DFT results

DFT-PBEsol run on α-cristobalite SiO2(101) with 4.9 single silanols per nm², band of the Si-O stretch of OH bonded to Si (mixed with the motion of the slab's own bonds; bend of OH bonded to Si; the higher in wavenumber of 2 such; 5 modes per cell) at the reacting site after the step O-H* + HfCp2Cl2 → O-Hf(C5H5)2Cl* + HCl, 1.6 nm² cell (remark: not checked against measurements; the product may have lower forms; rough, from few k-points) finished: integrated IR absorption intensity per cell, summed over both in-plane polarisations = 400 km/mol